First-principles data

Within DFT (r2SCAN), a neutral missing O atom in K2HfO3 (space group P63/mcm) is found to have a ΔM_tot per vacancy of 0.00 μ_B.
Within DFT (r2SCAN), K16Na16TiO3(TeO3)15 (space group P3) is found to have a volume per atom of 18 Å3/atom.